Simulation summary

SevenNet-0 (machine-learned potential) predicts that Fe$_6$BSiGe (P$\bar{6}$) has an elastic-constant Debye temperature T$_D$ of 429.5 K.
HISS+SOC predicts that the La$_5$FeAg$_2$ (010) surface (Pbam) (18.3 Å slab) has a density of electronic states g(E) within roughly 0.2 eV on either side of the Fermi level of 0.821 states/eV per atom.
r²SCAN+SOC gives ZrHf$_2$Se (Cmcm) a density of electronic states g(E) within roughly 0.4 eV on either side of the Fermi level of 0.579 states/eV per atom.
r2SCAN meta-GGA gives Er substituting for In (11-fold site) in Ni₂In₃ (No. 164) (1 in every 18 substituted) a density of electronic states g(E) within roughly 0.4 eV on either side of the Fermi level of 0.439 states/eV per atom, a spin polarization P close to the Fermi level of -20.41 %, a total spin moment m$_s$ of the cell of 2.75 μB and a largest atomic spin magnetic moment of 2.669 μB.
mTASK predicts that the point defect Cd$_\text{Ga}$ (site 2 of 7) in Ga$_7$AlP$_4$As$_4$ (R3m) (14.3% Cd doping) (remark: doubtful: the k-mesh, or the interpolation on it, may be too coarse) has a total spin moment m$_s$ of the cell of 0.358 μB and a largest atomic spin magnetic moment of 0.176 μB.
SevenNet-0 (machine-learned potential) gives the (001) surface of CdZnGe2O6 (C2/c) (5.3 Å film) a γ$_{surf}$ of 1.20 J/m2.
HSE06 hybrid DFT predicts that the TiTaCu (100) surface (P4/nmm) (9.5 Å slab) (remark: doubtful: it includes the strain energy of another functional's geometry) has a γ$_{surf}$ of 2.28 J/m2.
r2SCAN meta-GGA predicts that the (100) surface of Sn5As4P (I4/mmm) (6.0 Å film) (remark: doubtful: the cell's symmetry or starting geometry may have kept it from a lower structure) has a ⟨d$_{NN}$⟩ of 2.665 Å, a slab thickness between the outermost nuclei of 4.085 Å and a smallest interatomic separation of 2.632 Å.
optB88-vdW predicts that the point defect Ag$_\text{Pt}$ (site 2 of 3) in Ti$_4$CoPt$_3$Si$_4$ (Pm) (substituted fraction x = 1/6) has a density of electronic states g(E) within roughly 0.4 eV on either side of the Fermi level of 0.574 states/eV per atom.
DFT (PBEsol) gives Ta$_5$Mo (P4/mmm) an atomic volume of 17.2 Å3/atom.
r²SCAN+rVV10+SOC gives the point defect H$_\text{i}^{0}$ in Sr$_2$Au$_6$AgZn (C2/m) (30-atom cell, μ$_i$ = μ$_i$(pure element)) (remark: doubtful: it includes the strain energy of another functional's geometry) a formation enthalpy of 0.28 eV.
DFT (PBEsol) gives the point defect Al$_\text{Sn}$ in In$_2$SnTeO$_8$ (Cmmm) (substituted fraction x = 1/4) a substitutional energy of -1.00 eV.
r²SCAN+D3(BJ) gives the ScRu$_4$Sn$_6$ (001) surface (I$\bar{4}$2m) (14.6 Å slab) a density of electronic states g(E) within roughly 0.2 eV on either side of the Fermi level of 0.454 states/eV per atom.
rev-vdW-DF2 gives the point defect Co$_\text{Ag}$ in AgC$_4$N$_3$ (Cm) (substituted fraction x = 1/4) (remark: doubtful: it relaxed to a cell whose proportions differ from the given one's by over 8%) a calculated max. energy gap near E$_F$ of 1.030 eV and a calculated electronic gap between occupied and empty levels of 1.030 eV.
HSE06 hybrid DFT predicts that SrPbSe$_2$ (R$\bar{3}$m) has a calculated E$_g$ of 2.14 eV.
DFT (PBEsol) predicts that TiCu2Al (P63/mmc) has a density of electronic states g(E) within roughly 0.2 eV on either side of the Fermi level of 0.432 states/eV per atom, a Voigt–Reuss–Hill shear modulus of 79.27 GPa, a Young's modulus (Voigt–Reuss–Hill average) of 201.0 GPa, an elastic stiffness coefficient c$_{11}$ of 259.0 GPa, an elastic stiffness coefficient c$_{12}$ of 103.0 GPa and an elastic stiffness coefficient c$_{13}$ of 73.18 GPa.
r2SCAN meta-GGA gives the (001) surface of Fe3Si4 (C2/m) (4.4 Å film) (remark: doubtful: it includes the strain energy of another functional's geometry) a γ$_{surf}$ of 1.69 J/m2.
vdW-DF-cx gives a (110)-oriented slab of LaAlGe (about 8 Å thick, with indium in place of the outermost aluminum) a vacuum work function of 3.43 eV.
HSE12 predicts that the Rb$_2$ReI$_6$ (111) surface (Fm$\bar{3}$m) (19.4 Å slab) (remark: not the ground state; doubtful: it includes the strain energy of another functional's geometry) has a γ$_{surf}$ of 0.04 J/m2.
DFT-LDA predicts that ScPd2Zn3 (P6/mmm) (remark: doubtful: it includes the strain energy of another functional's geometry) has a heat of formation of -0.57 eV per atom.
HSE06 hybrid DFT predicts that the point defect Vac$_\text{La}^{0}$ in SrLa$_2$RuO$_6$ (R$\bar{3}$) (30-atom host supercell) has an average outward breathing displacement of the defect's nearest neighbours of 0.301 Å and a maximum host-atom displacement of 0.347 Å.
r2SCAN meta-GGA predicts that La4Ir3Cu (Pmm2) has an a-axis length of 4.028 Å, a cell parameter along the b axis of 4.360 Å and a lattice constant c of 11.04 Å.
r²SCAN+SOC gives ScHfN (P3m1) (remark: doubtful: it includes the strain energy of another functional's geometry) a heat of formation of -1.36 eV per atom.
MACE-MPA-0 (machine-learned potential) gives YNi$_2$Ga (P6$_3$/mmc) a bulk modulus B of 86 GPa.
DFT-LDA gives the point defect P$_\text{S}^{0}$ in a sheet of YZnPS (32-atom cell, μ$_i$ = μ$_i$(pure element)) (remark: doubtful: it includes the strain energy of another functional's geometry) a formation enthalpy of 3.37 eV.
HSE06 hybrid DFT predicts that the (0001) surface of Ni3AuBi8 (R-3) (7.5 Å film) has a calculated E$_g$ of 0.00 eV.
DFT (PBEsol) predicts that the SrCF (010) surface (C2/m) (10.2 Å slab) has an electron affinity of 1.30 eV.
r2SCAN meta-GGA predicts that the Ca$_2$Pd$_2$Ga (100) surface (C2/c) (19.1 Å slab) has a γ$_{surf}$ of 0.97 J/m2.
WC gives the KRhSe$_2$ (11$\bar{2}$0) surface (P$\bar{3}$m1) (9.6 Å slab) an electron affinity of 3.34 eV.
DFT (PBEsol) gives BiScO3 (R3c) (remark: doubtful) a direction-averaged hole mass m$_h$ (harmonic mean) of 1.809 m0.
HSE06 hybrid DFT predicts that the point defect Ta$_\text{Hf}$ in Be$_{17}$Hf$_2$ (R$\bar{3}$m) (substituted fraction x = 1/4) has a substitutional energy of 0.40 eV.
HSE06 hybrid DFT predicts that CaVCrB$_6$ (Imm2) has a heat of formation of -0.40 eV per atom.